| Crystal | Space group | Case | Functional | Remark | Result | experiment |
|---|---|---|---|---|---|---|
| SrLiAs | P4/nmm | - | DFT-LDA | - | lowest optical phonon at the zone centre (negative if imaginary) 93.46 cm⁻¹ | - |
| spinel Ni₂GeO₄ | - | (001) in-plane biaxial strain of +2% | DFT (r2SCAN) | - | lowest optical phonon at the zone centre (negative if imaginary) 151.9 cm⁻¹ | - |
| Sn₂Ir₂Cd | P3̄m1 | - | DFT (PBEsol) | - | lowest optical phonon at the zone centre (negative if imaginary) 74.82 cm⁻¹ | - |
| Zr3CoPtNiAl3 | P-6 | - | MACE-MPA-0 (machine-learned potential) | - | lowest optical phonon at the zone centre (negative if imaginary) 99.24 cm⁻¹ | - |
| CaMg2H6 | P4/mmm | on the lattice of SrMg2H6 | hybrid DFT (HSE06) | - | lowest optical phonon at the zone centre (negative if imaginary) 116.0 cm⁻¹ | - |
| kesterite-type SnZnCu₂S₄ | - | -3% axial strain in the [001] direction | DFT (r2SCAN) | - | lowest optical phonon at the zone centre (negative if imaginary) 75.27 cm⁻¹; mean lattice thermal conductivity at 300 K 9.748 W/(m K); lattice thermal conductivity across the c axis at 300 K 9.754 W/(m K); lattice thermal conductivity along the c axis at 300 K 9.735 W/(m K); mean lattice thermal conductivity at 300 K with a single isotope of each element 9.858 W/(m K) | unstrained SnZnCu2S4 (I-4): thermal conductivity 4.72 W/(m K) (300 K) |
| Ag₂SiTe₃ | Imm2 | - | DFT (PBEsol) | metallic, and in good metals electrons carry most of the heat; the lattice part leaves out scattering by electrons, so may be too high | lowest optical phonon at the zone centre (negative if imaginary) 25.82 cm⁻¹; mean lattice thermal conductivity at 300 K 1.439 W/(m K); mean lattice thermal conductivity at 300 K with a single isotope of each element 1.452 W/(m K) | - |
| PF3 | Ama2 | at 2 GPa | DFT-LDA | - | lowest optical phonon at the zone centre (negative if imaginary) 70.70 cm⁻¹ | - |
| Sr2Mn2OTe2F2 | I4/mmm | -0.5% uniaxial strain along [110] | hybrid DFT (HSE06) | - | lowest optical phonon at the zone centre (negative if imaginary) 71.33 cm⁻¹ | - |
| pyrochlore V₂Lu₂O₇ | - | - | MACE-MPA-0 (machine-learned potential) | - | lowest optical phonon at the zone centre (negative if imaginary) 45.52 cm⁻¹ | - |
| Al₅NP₃As | R3m | - | DFT (PBEsol) | - | lowest optical phonon at the zone centre (negative if imaginary) 59.89 cm⁻¹ | - |
| Ga₂Li₂Se₃Te | C2 | (010) in-plane biaxial strain of -2% | DFT (r2SCAN) | - | lowest optical phonon at the zone centre (negative if imaginary) 67.73 cm⁻¹; mean electronic relative permittivity 5.736; long-wavelength refractive index (mean over directions) 2.395 | - |
| Zn₂HgTe₃ | C222₁ | - | PET-OMat-S (machine-learned potential) | - | lowest optical phonon at the zone centre (negative if imaginary) 25.09 cm⁻¹; mean lattice thermal conductivity at 300 K 1.754 W/(m K); mean lattice thermal conductivity at 300 K with a single isotope of each element 1.770 W/(m K) | - |
| LaInOSe2 | P4/nmm | - | DFT (r2SCAN) | - | lowest optical phonon at the zone centre (negative if imaginary) -44.67 cm⁻¹ | - |
| InHBrI | R3m | - | HSE06+D3(BJ) | doubtful: it relaxed to a cell whose proportions differ from the given one's by over 8% | lowest optical phonon at the zone centre (negative if imaginary) 33.86 cm⁻¹ | - |
| Zn₂SnPbTe₄ | I4̄ | - | DFT (PBEsol) | - | lowest optical phonon at the zone centre (negative if imaginary) 27.41 cm⁻¹ | - |
| SnGeSi₆ | Pm | under +0.75% shear between [100] and [001] | CHGNet 0.3.0 (machine-learned potential) | - | lowest optical phonon at the zone centre (negative if imaginary) 44.98 cm⁻¹ | - |
| V5MoN6 | P-62m | - | DFT (PBEsol) | - | lowest optical phonon at the zone centre (negative if imaginary) 287.4 cm⁻¹; resistivity from phonons at 300 K (in the basal plane) 9.808 μΩ cm; resistivity from phonons at 300 K (along c) 8.413 μΩ cm; electron-phonon coupling constant λ 0.074; electrons' mean free path at 300 K 28.39 nm | - |
| OsNbLiSi | F4̄3m | - | DFT (r2SCAN) | - | lowest optical phonon at the zone centre (negative if imaginary) 214.1 cm⁻¹; mean electronic relative permittivity 21.50; long-wavelength refractive index (mean over directions) 4.637; birefringence (extraordinary less ordinary index) 0.000 | - |
| AsSeCl | P6₃mc | - | r2SCAN+D3(BJ) | - | lowest optical phonon at the zone centre (negative if imaginary) 25.07 cm⁻¹ | - |
| Hf₂N | I4₁/amd | - | DFT (r2SCAN) | - | lowest optical phonon at the zone centre (negative if imaginary) 117.0 cm⁻¹ | - |
| AuAgRb₂Te₂ | P6̄m2 | same cell size and shape as K₂AgAuTe₂ | DFT (r2SCAN) | - | lowest optical phonon at the zone centre (negative if imaginary) 40.62 cm⁻¹ | - |
| Al₂In₄AsPSb₄ | C2 | - | SevenNet-l3i5 (machine-learned potential) | - | lowest optical phonon at the zone centre (negative if imaginary) 36.05 cm⁻¹ | - |
| Zn8SeTe7 | P3m1 | - | DFT (PBEsol) | - | lowest optical phonon at the zone centre (negative if imaginary) 20.61 cm⁻¹ | - |